r²SCAN+U predicts that rhombohedral CaCrF6 (R-3, No. 148) has a mass density of 2.99 g/cm^3 and an energy relative to competing phases of -20 meV per atom. r²SCAN+U+rVV10 predicts that orthorhombic Cu3O6V (Cmc2_1, No. 36) has a mass density of 4.60 g/cm^3 and an energy relative to competing phases of 103 meV per atom. r2SCAN meta-GGA gives Zn2OS (I-42d) a mass density of 4.88 g/cm^3, an energy relative to competing phases of 65 meV per atom and a cohesion energy of 3.43 eV per atom. r²SCAN+U+rVV10 gives 2H-silver gallate a mass density of 7.35 g/cm^3 and an energy relative to competing phases of -67 meV per atom. r2SCAN meta-GGA gives orthorhombic Sr(OH)I (strontium hydroxide iodide) (Pnma, No. 62) a mass density of 4.30 g/cm^3, an energy relative to competing phases of -73 meV per atom and a cohesion energy of 4.10 eV per atom. r2SCAN meta-GGA predicts that rock salt calcium monoselenide has a mass density of 3.78 g/cm^3, an energy relative to competing phases of -388 meV per atom and a cohesion energy of 4.63 eV per atom. Measurements on it find a density of 3.82 g/cm³ and a cohesive energy of 776 kJ/mol (heats of formation). r2SCAN meta-GGA predicts that MgHgS2 (P-4m2) has a mass density of 4.95 g/cm^3, an energy relative to competing phases of 37 meV per atom and a cohesion energy of 2.94 eV per atom. r2SCAN meta-GGA predicts that trigonal InO4W (P-3m1, No. 164) has a mass density of 5.48 g/cm^3, an energy relative to competing phases of 72 meV per atom and a cohesion energy of 5.63 eV per atom. r2SCAN meta-GGA gives TmNiGa4 (Cmcm) a mass density of 8.54 g/cm^3, an energy relative to competing phases of -4 meV per atom and an electronic density of states at the Fermi level N(EF) of 0.28 per eV per atom. r2SCAN meta-GGA gives trigonal La4O13Si3Sr (P-3, No. 147) a mass density of 5.25 g/cm^3, an energy relative to competing phases of -41 meV per atom and a cohesion energy of 6.83 eV per atom. r²SCAN+rVV10 predicts that trigonal In2SSe (P3m1, No. 156) has a mass density of 4.39 g/cm^3, an energy relative to competing phases of 159 meV per atom and a cohesion energy of 3.29 eV per atom. r²SCAN+U predicts that monoclinic Ca2MoO6Ta (P2_1/m, No. 11) has a mass density of 6.14 g/cm^3 and an energy relative to competing phases of -13 meV per atom. r2SCAN meta-GGA predicts that tetragonal CsLiSe (P4/nmm, No. 129) has a mass density of 4.15 g/cm^3, an energy relative to competing phases of -25 meV per atom and a cohesion energy of 2.98 eV per atom. r2SCAN meta-GGA predicts that orthorhombic Al4FePu (Pmma, No. 51) has a mass density of 6.61 g/cm^3, an energy relative to competing phases of 16 meV per atom, a cohesion energy of 4.07 eV per atom and an electronic density of states at the Fermi level N(EF) of 0.48 per eV per atom. r²SCAN0 gives orthorhombic CaHf4O32Sr23 (Cmmm, No. 65) a mass density of 5.34 g/cm^3 and an energy relative to competing phases of 27 meV per atom. r²SCAN+rVV10 predicts that orthorhombic SSeTl2 (Fmmm, No. 69) has a mass density of 7.96 g/cm^3, an energy relative to competing phases of 4 meV per atom and a cohesion energy of 2.97 eV per atom.